| Formula | Symmetry | Functional | ΔE$_f$ [eV atom⁻¹] |
|---|---|---|---|
| HfTi$_2$GeO$_8$ | C2/m, monoclinic | r²SCAN | -3.08 |